Computed values

[rev-vdW-DF2 with HSE06 band edges] tetragonal HfO2, point defect Fe_i, with the pure elements as reservoirs (remark: a lower state may be missing; not checked against measurements): formation energy with the Fermi level at midgap = 2.74 eV, favoured charge state with the Fermi energy at the middle of the band gap = 2 e
[rev-vdW-DF2 with HSE06 band edges] GaSb, point defect F_Sb, with the pure elements as reservoirs (remark: an unsure finite-size correction; not checked against measurements): formation energy with the Fermi level at midgap = -1.59 eV, favoured charge state with the Fermi energy at the middle of the band gap = -2 e